Calculated properties

polar Pca2₁ ZrO$_2$ with cation-site Y and anion-site F fractions of 6.25% and 3.12% respectively, σ = 0, Zr$_{30}$Y$_2$O$_{62}$F$_2$ SQS (one configuration), homogeneous P reversal through P4_2/nmc
functional: r2SCAN+rVV10
transition-state cell volume normalized per cation site: 34.33 Å3
theoretical band gap E$_g$ (at the transition state): 4.7 eV

wurtzite Al$_{0.67}$Sc$_{0.33}$N with 6.25% Ca on the cation sublattice compensated by V_N on 2.08% of N sites, no applied stress, one quasirandom Al$_{29}$Sc$_{16}$Ca$_3$N$_{47}$ supercell, lowest-energy route found for polarity inversion of 48 f.u., path unconstrained
functional: r2SCAN+rVV10
transition-state cell volume normalized per cation site: 22.71 Å3
lattice parameter ratio c/a of the transition-state structure: 1.249
theoretical band gap E$_g$ (at the transition state): 1.2 eV